- rhodium vanadate in P-42_1m, No. 113: DFT-r2SCAN density ρ 5.99 g/cm³, atomization energy per atom 5.42 eV atom⁻¹